Simulation summary

Q: What does r2SCAN+rVV10 give for elpasolite Cs2NaBiBr6?
A: The depth of the self-trapped hole's level is 2.04 eV and the hole self-trapping energy is 0.49 eV.

Q: What does r2SCAN meta-GGA give for monoclinic O4 Rb4 Ti1 (space group C2/c)?
A: The depth of the self-trapped hole's level is 1.51 eV, the hole self-trapping energy is 0.56 eV and the depth of the level of a hole self-trapped on O is 1.51 eV.

Task: estimate the r2SCAN meta-GGA result for hexagonal O2 S1 Y2 (space group P63/mmc).
Answer: depth of the self-trapped hole's level 1.23 eV and hole self-trapping energy 0.18 eV

Q: What does r2SCAN+rVV10 give for Mg7Zn8AlOF31 (space group Cm)?
A: The depth of the self-trapped hole's level is 3.20 eV and the hole self-trapping energy is 1.56 eV.

Task: estimate the r2SCAN meta-GGA result for parawollastonite (CaSiO3) (space group P21/c).
Answer: depth of the self-trapped hole's level 2.63 eV and hole self-trapping energy 1.19 eV

Task: estimate the r2SCAN meta-GGA result for tetragonal Al2 O6 Sr3 (space group I4/mmm).
Answer: depth of the self-trapped hole's level 0.96 eV and hole self-trapping energy 0.26 eV

Q: What does r2SCAN meta-GGA give for Ca9Si4O16(O2) (space group P21)?
A: The depth of the self-trapped hole's level is 3.63 eV, the hole self-trapping energy is 2.03 eV and the depth of the level of a hole self-trapped on O is 3.63 eV.

Q: What does r2SCAN meta-GGA give for monoclinic Ca9 Cd1 O10 (space group C2/m)?
A: The depth of the self-trapped hole's level is 1.10 eV and the hole self-trapping energy is 0.40 eV.

Task: estimate the r2SCAN meta-GGA result for monoclinic Ca2 O8 Si3 (space group P21/c).
Answer: depth of the self-trapped hole's level 2.50 eV, hole self-trapping energy 0.93 eV and depth of the level of a hole self-trapped on O 2.50 eV

Q: What does r2SCAN meta-GGA give for t-LaVO4?
A: The depth of the self-trapped hole's level is 1.06 eV and the hole self-trapping energy is 0.40 eV.

Task: estimate the r2SCAN meta-GGA result for monoclinic Bi1 O4 Y1 (space group P2/c).
Answer: depth of the self-trapped hole's level 0.97 eV and hole self-trapping energy 0.31 eV

Q: What does r2SCAN+rVV10 give for rhombohedral Cl6 Na3 Sc1 (space group R-3)?
A: The depth of the self-trapped hole's level is 3.11 eV and the hole self-trapping energy is 1.25 eV.